Computed values

At the PBEsol level, BaV₄O₆ in P4/mmm shows an index of refraction n for 589 nm light of 2.325, an index of refraction n for 193 nm light of 1.882 and an extinction coefficient k at 193 nm of 1.118.

According to rMS-RPBEl, VW₂ in P2₁/m (remark: doubtful) has an index of refraction n for 589 nm light of 3.530.

At the r2SCAN level, AuCu₃ in Pmm2 (remark: doubtful: two programs disagree under PBEsol) shows an index of refraction n for 589 nm light of 1.567 and an index of refraction n for 193 nm light of 1.141.

According to r2SCAN, ScTiRu₆B in P4/nmm (remark: doubtful: two programs disagree under PBEsol) has an index of refraction n for 589 nm light of 4.548.

At the r2SCAN level, MgBi2O6 in C2/m (remark: doubtful: two programs disagree under PBEsol) shows an index of refraction n for 589 nm light of 2.516 and an extinction coefficient k at 193 nm of 0.605.

According to PBEsol, TiTa₄W₅ in P4/mmm (remark: doubtful: two programs disagree under PBEsol) has an index of refraction n for 589 nm light of 2.908, an extinction coefficient k at 589 nm of 2.980 and an extinction coefficient k at 193 nm of 3.344.

Measurements on GeTe (R3m) at ambient pressure find a refractive index of 6 (polycrystal, 298 K, zero-frequency limit, electronic part only). According to LDA, γ-germanium telluride in Pnma (2 GPa) (remark: doubtful) has an index of refraction n for 589 nm light of 2.717.

According to HSE06, Pb₃CdSe₄ in Amm2 (4 GPa) (remark: doubtful) has an index of refraction n for 589 nm light of 5.389 and an extinction coefficient k at 589 nm of 1.323.

According to PBEsol, Ba₂RuCoO₆ in Fm3̄m has an index of refraction n for 589 nm light of 2.676, an index of refraction n for 193 nm light of 1.881 and an extinction coefficient k at 193 nm of 0.385.

According to r2SCAN, W5Mo7 in P2/m (+2% biaxial strain in the (001) plane, other dimensions held) (remark: doubtful) has an index of refraction n for 589 nm light of 3.888.

According to r2SCAN, CsCl-type TiRu (-1.5% [111] uniaxial strain) (remark: doubtful: two programs disagree under PBEsol) has an index of refraction n for 589 nm light of 5.688 and an extinction coefficient k at 193 nm of 2.890.

According to PBEsol, HfTiFe3As2 in R3m (remark: doubtful: two programs disagree under PBEsol) has an index of refraction n for 589 nm light of 4.493, an extinction coefficient k at 589 nm of 2.894 and an extinction coefficient k at 193 nm of 2.449.

At the PBEsol level, SrMgSn₂Se₄ in Cmmm (+3% (100) biaxial strain) (remark: doubtful) shows an index of refraction n for 589 nm light of 3.557 and an extinction coefficient k at 589 nm of 3.058.

According to r2SCAN, La₂Ir₃RhGe₄ in P4̄m2 (20 GPa) (remark: doubtful) has an index of refraction n for 589 nm light of 2.937.

According to PBEsol, Cu₁₀AlSn in P6̄2m (remark: doubtful) has an index of refraction n for 589 nm light of 1.232.

According to r2SCAN, CuAuAgIn in Pmm2 (remark: doubtful) has an index of refraction n for 589 nm light of 0.937.